| crystal | symmetry | system | functional | heat of formation [eV per atom] |
|---|---|---|---|---|
| LaTaO4 | P-4m2 | - | PBE | -2.88 |
| MgCd2Se3 | P3m1 | P3m1 ordering, 33% unlike pairs | SevenNet-l3i5 (machine-learned potential) | -0.83 |
| NaLiHg | P-6m2 | - | r2SCAN | -0.18 |
| Ag2CuSn | Pm | - | PBEsol | 0.02 |